oxygen vacancy (V_O) close to the interface between amorphous Y2O3 and amorphous SiO2, 4-coordinated site (all Y) in amorphous Y2O3, 1.7 Å away from interface 1 by HSE06 (remark: one site in one model; a metastable level; the glass itself may hold the carrier; not converged with the cell's size; a lower structure may be missing; this method missed its lab check; includes rebonding) => optical (vertical) transition level ε_opt(+1→+2) with respect to the valence band maximum of amorphous Y2O3 1.86 eV, lattice relaxation energy following the vertical +1 → +2 transition 2.62 eV, mass-weighted structural difference between the equilibrium geometries in charge states +2 and +1 21.4 amu^½ Å